Computed values

| Compound | Space group | Case | Theory | Result |
|---|---|---|---|---|
| CuN$_2$AsF$_6$ | No. 19 | gap: HSE06 | the Bethe-Salpeter equation (on r2SCAN's bands) | binding energy of the lowest singlet exciton by the Bethe-Salpeter equation 3.217 eV; separation of the lowest singlet from the first that isn't dark 0.000 meV; height of the lowest singlet exciton above the lowest triplet 353.5 meV |
| In$_2$C$_3$O$_9$ | No. 167 | - | QSGW with the vertex | band gap by QSGW with the vertex 7.97 eV; least direct gap by QSGW with the vertex 8.02 eV |
| MnSn2O5 | P-1 | - | HSE06 hybrid DFT | formation energy -1.7 eV per atom |
| AuPd$_6$Tc | No. 12 | - | DFT (PBEsol) | bulk modulus 218 GPa |
| BiCuO2 | C2/c | - | r2SCAN meta-GGA | calculated band gap 1.2 eV |
| Hf$_2$Tm$_2$O$_7$ | No. 1 | - | HSE06 hybrid DFT | formation energy -3.7 eV per atom |
| Mn$_3$V$_2$As$_3$(10-12) slab | No. 193 | - | r2SCAN+rVV10 | surface energy 1.0 J/m² |
| TiCu$_2$Cs$_2$GeO$_6$ | No. 11 | - | r2SCAN meta-GGA | net magnetic moment 0.0 μB per atom |
| Rh$_2$TlO$_4$ | No. 62 | - | r2SCAN meta-GGA | volume 12 Å³ per atom |
| Rb2CdZn5O7 | Pmn21 | start: r²SCAN | GW (G0W0@r2SCAN) | calculated band gap 2.7 eV |
| BeHg$_3$S$_4$ | No. 121 | - | r2SCAN meta-GGA | volume 22 Å³ per atom |
| WK$_2$O$_4$ | No. 12 | - | HSE06 hybrid DFT | calculated least direct gap 6.40 eV; calculated band gap with spin-orbit coupling 6.20 eV |
| Al$_2$Ir$_2$Ca(104) slab | No. 139 | - | r2SCAN meta-GGA | surface energy 1.5 J/m² |
| AlZr$_2$Si$_3$(102) slab | No. 38 | - | the study of adsorption in HSE06 (starting from r2SCAN's structures) | adsorption energy of H by HSE06 -1.07 eV |
| Nb$_6$Li$_5$KO$_{12}$ | No. 157 | - | r2SCAN meta-GGA | density 5.56 g/cm³; energy above competing phases 21 meV/atom; cohesive energy 5.94 eV/atom |
| ReNbO$_6$ | No. 160 | - | HSEsol | calculated band gap 2.8 eV |